Computed values

Calculations on orthorhombic Sn1 Y1 in Cmcm with AM05 yield a DOS within ~0.4 eV of E_F of 0.563 states/eV per atom.
Calculations on cubic Co4 Cu1 Nb1 in F-43m with r2SCAN meta-GGA yield a cell volume per atom of 12.1 Å^3/atom.
Calculations on Cu3Au-type NbIr3 with PET-OMat-S (machine-learned potential) yield a ΔE_f of -0.59 eV atom⁻¹.
Calculations on ScSF in P4/nmm with HSE06 hybrid DFT yield a cell volume per atom of 13.7 Å^3/atom.
Calculations on orthorhombic Al1 Ru1 Ti1 in Pmmm ((1+1) SL) with WC yield a DOS within ~0.4 eV of E_F of 0.752 states/eV per atom.
Calculations on orthorhombic Pt1 Si2 Ti1 in Cmcm with DFT-LDA (remark: doubtful: it includes the strain energy of another functional's geometry) yield a ΔE_f of -0.69 eV atom⁻¹.
With r2SCAN meta-GGA, we obtain for tetragonal Al2 Cu4 Nb1 Ti1 in P4/mmm ((1+1) SL) a magnetization M of 0.10 μ_B/atom.
With SG4, we obtain for tetragonal Co1 Ti4 in I4/m a cell volume per atom of 14.9 Å^3/atom.